## rhombohedral Ni3 O1 Se5 [R3]
optB88-vdW results
remark: doubtful: it includes the strain energy of another functional's geometry
energy of mixing from NiO2 and NiSe2 in the P-3m1 structure: 68.10 meV/atom

## rhombohedral Ni3 O2 Se4 [R3]
LDA results
remark: doubtful: the cell and its end members may not have kept one structure
energy of mixing from NiO2 and NiSe2 in the P-3m1 structure: 219.0 meV/atom